r²SCAN gives interstitial H near the interface of SiO2 on relaxed Si0.75Ge0.25(001) (Si0.75Ge0.25, 0.2 Å from interface 1, bonding to Si: 2 at charge +1, 1 at charge -1) (remark: one site in one model; its depth differs with its charge; the same calculation in HSE06 missed its lab check) a transition level above valence band of Si0.75Ge0.25 (+1/-1) of 0.49 eV.

GGA-PBEsol gives fcc Cu with interstitial C at its Σ5 (210)[001] symmetric tilt grain boundary (0.14 nm² of GB area per C atom, stretched perpendicular to the GB plane at 0 K, in-plane lattice parameters fixed, bicrystal of 30 sites, 3.6 Å minimum width, GBs 12 Å apart, strain measured from the undoped bicrystal length, tension taken as positive) (remark: not fully relaxed) a normal stress (at 26.25% strain) of 15.0 GPa and a normal stress (at 27% strain) of 15.4 GPa.

LC-ωPBE-D3(BJ)/SMD//B3LYP-D4 predicts that aqueous etching of the Hf–O linkage of the cluster Hf(OH)3-OAl(OH)2(H2O), a model of doped or mixed HfO2, by H3PO4 (3 extra explicit H2O, [etchant] = 1 M, incoming ligand coordinates to the metal first) (remark: this method missed its lab check; the change with temperature is unreliable; the metal has fewer neighbors than in many solids, so may react far more easily than its film; the metal may hold too few waters; ωB97M-V's barriers on metals are below measured ones; forms with a further bridge, which can be much lower, were left out) has a log10 of the Eyring rate per bond in s⁻¹ (80 °C, 1 mol/L of etchant) of 6.6 and a log10 of the Eyring rate per bond in s⁻¹ (160 °C, 1 mol/L of etchant) of 7.7.

r²SCAN predicts that Ca segregant at the N-terminated Cu(111)/TiN(111) coincidence interface (solute replacing Cu, d = 0.7 Å from the interface plane, solute density 1/0.66 nm⁻², coincidence cell 4:3, twist 30°, ε(TiN) = -2.4%, -2.4%) (remark: not checked against measurements; an idealized interface, with no sites tried inside the TiN; may depend strongly on the coverage; the two sides sheared, so it depends on the coverage) has a segregation energy from a substitutional site in bulk Cu (negative if bound) of -1.96 eV.